Calculated properties

crystal & symmetry & system & method & remark & result & experiment \\
\hline
Nb6Cr2Sn & Imm2 & +3% biaxial strain in the (001) plane & r²SCAN & - & reflectivity at 589 nm 59.90 %; index of refraction at 589 nm 3.590; optical extinction coefficient at a wavelength of 589 nm 3.840; index of refraction at 193 nm 1.049; optical extinction coefficient at a wavelength of 193 nm 2.724 & - \\
Hf2Pd3Si4 & P-3m1 & - & N12 & - & reflectivity at 589 nm 52.34 %; index of refraction at 589 nm 3.754; optical extinction coefficient at a wavelength of 589 nm 2.985; index of refraction at 193 nm 1.907; optical extinction coefficient at a wavelength of 193 nm 2.099 & - \\
Rb3ReO4 (rubidium rhenium oxide) & Imm2, orthorhombic & +2.4% uniaxial strain along [001], other dimensions held & r2SCAN0 & - & reflectivity at 589 nm 7.909 %; index of refraction at 589 nm 1.783; optical extinction coefficient at a wavelength of 589 nm 0.000; index of refraction at 193 nm 2.068; optical extinction coefficient at a wavelength of 193 nm 0.292 & - \\
Al2MgO4 spinel & - & +1.5% uniaxial strain along [111], other dimensions held & HSE06+BSE & - & reflectivity at 589 nm 7.890 %; index of refraction at 589 nm 1.781 & unstrained Al2MgO4 (spinel, Fd-3m): refractive index 1.719 (at 589 nm, artificial) \\
Cu-Sn compound Cu3Sn & P63/mmc, hexagonal & -2.4% biaxial strain in the (11-20) plane & r²SCAN & - & reflectivity at 589 nm 60.61 %; index of refraction at 589 nm 2.776; optical extinction coefficient at a wavelength of 589 nm 3.733; index of refraction at 193 nm 1.271; optical extinction coefficient at a wavelength of 193 nm 2.078 & - \\
Ga2B2N3As & P3m1, trigonal & at 6 GPa & r2SCAN+rVV10 & - & reflectivity at 589 nm 68.27 %; index of refraction at 589 nm 0.962; optical extinction coefficient at a wavelength of 589 nm 2.877; index of refraction at 193 nm 1.391; optical extinction coefficient at a wavelength of 193 nm 1.868 & - \\
Al2Ba4Ge2AsP & Pm, monoclinic & - & r2SCANh & doubtful & reflectivity at 589 nm 32.89 %; index of refraction at 589 nm 3.385; optical extinction coefficient at a wavelength of 589 nm 0.973; index of refraction at 193 nm 1.411 & - \\
V-Sn compound V2Sn & Cmcm, orthorhombic & - & GGA-PBEsol & doubtful: two programs disagree under PBEsol & reflectivity at 589 nm 54.59 %; optical extinction coefficient at a wavelength of 589 nm 3.192 & - \\
NbIr & P4/mmm & -1% uniaxial strain along [001] & DFT-LDA & - & reflectivity at 589 nm 59.45 %; index of refraction at 589 nm 4.810; optical extinction coefficient at a wavelength of 589 nm 3.701; index of refraction at 193 nm 1.189; optical extinction coefficient at a wavelength of 193 nm 2.717 & - \\
K2CuAuBr6 (potassium copper gold bromide) & I4/mmm, tetragonal & - & HSE & doubtful: the result may have an error that comes from the set-up or the analysis & reflectivity at 589 nm 32.92 % & - \\
W4IrPtNi2Al8 & Fmm2 & - & LAK & - & reflectivity at 589 nm 55.11 %; index of refraction at 589 nm 3.016; index of refraction at 193 nm 2.000; optical extinction coefficient at a wavelength of 193 nm 2.108 & - \\
Cd3PbS3Se & P4/mmm & - & DFT-LDA & - & reflectivity at 589 nm 43.99 %; index of refraction at 589 nm 4.471; optical extinction coefficient at a wavelength of 589 nm 1.414; index of refraction at 193 nm 1.243; optical extinction coefficient at a wavelength of 193 nm 1.867 & - \\
Zr3Pt2Si4 (zirconium platinum silicide) & C2/m, monoclinic & +1.5% biaxial strain in the (010) plane & TASK & - & reflectivity at 589 nm 53.23 %; index of refraction at 589 nm 3.454; optical extinction coefficient at a wavelength of 589 nm 3.115; index of refraction at 193 nm 2.012; optical extinction coefficient at a wavelength of 193 nm 2.118 & - \\
HfMo2CrN4 (hafnium molybdenum chromium nitride) & P3m1, trigonal & - & GGA-PBEsol & - & reflectivity at 589 nm 63.19 %; index of refraction at 589 nm 2.675; optical extinction coefficient at a wavelength of 589 nm 3.945; index of refraction at 193 nm 2.302; optical extinction coefficient at a wavelength of 193 nm 1.825 & - \\
FeV2Si2 (iron vanadium silicide) & P4/mbm, tetragonal & - & DFT-LDA & - & reflectivity at 589 nm 47.50 %; index of refraction at 589 nm 2.944; optical extinction coefficient at a wavelength of 589 nm 2.622; index of refraction at 193 nm 2.540; optical extinction coefficient at a wavelength of 193 nm 1.683 & - \\
ZrPdNi2Si4 (zirconium palladium nickel silicide) & Pm, monoclinic & - & r²SCAN & - & reflectivity at 589 nm 52.97 %; index of refraction at 589 nm 3.542; optical extinction coefficient at a wavelength of 589 nm 3.081; index of refraction at 193 nm 1.802; optical extinction coefficient at a wavelength of 193 nm 2.510 & - \\
WAs2 (tungsten arsenide) & C2/m, monoclinic & +1.2% biaxial strain in the (100) plane & r²SCAN & - & reflectivity at 589 nm 46.06 %; index of refraction at 589 nm 4.328; optical extinction coefficient at a wavelength of 589 nm 1.926; index of refraction at 193 nm 1.889; optical extinction coefficient at a wavelength of 193 nm 3.061 & - \\
AlB2-type TaB2 & P6/mmm & - & MS2 & - & reflectivity at 589 nm 72.88 %; index of refraction at 589 nm 1.843; optical extinction coefficient at a wavelength of 589 nm 4.370; index of refraction at 193 nm 2.210; optical extinction coefficient at a wavelength of 193 nm 1.972 & - \\
PbZrO3 (lead zirconium oxide) & Amm2, orthorhombic & - & HSE & - & reflectivity at 589 nm 14.92 %; index of refraction at 589 nm 2.258; optical extinction coefficient at a wavelength of 589 nm 0.000; index of refraction at 193 nm 3.077; optical extinction coefficient at a wavelength of 193 nm 0.995 & PbZrO3 (Pbam): refractive index 2.2 (at 589 nm, greatest principal value) \\
MnFe4Pd2Ni & P4/mmm & +2.4% uniaxial strain along [100], other dimensions held & GGA-PBEsol & - & reflectivity at 589 nm 63.82 %; index of refraction at 589 nm 2.990; optical extinction coefficient at a wavelength of 589 nm 4.140; index of refraction at 193 nm 1.035; optical extinction coefficient at a wavelength of 193 nm 1.884 & - \\
Au2RuO2F4 & C2/m, monoclinic & - & SOGGA & - & reflectivity at 589 nm 46.35 %; index of refraction at 589 nm 1.530; optical extinction coefficient at a wavelength of 589 nm 2.237; index of refraction at 193 nm 1.519; optical extinction coefficient at a wavelength of 193 nm 0.840 & - \\
AuCu3 & Pmm2 & - & r²SCAN & - & reflectivity at 589 nm 68.88 %; optical extinction coefficient at a wavelength of 589 nm 3.681; optical extinction coefficient at a wavelength of 193 nm 1.453 & - \\
Ga4BN4As & R3m, rhombohedral & at 1 GPa & r²SCAN & - & reflectivity at 589 nm 17.04 %; index of refraction at 589 nm 1.636; optical extinction coefficient at a wavelength of 589 nm 0.969; index of refraction at 193 nm 2.205; optical extinction coefficient at a wavelength of 193 nm 1.356 & - \\
NbHf3C2Si2 & P-6m2, hexagonal & - & r²SCAN & - & reflectivity at 589 nm 50.22 %; index of refraction at 589 nm 3.461; index of refraction at 193 nm 2.037; optical extinction coefficient at a wavelength of 193 nm 2.012 & - \\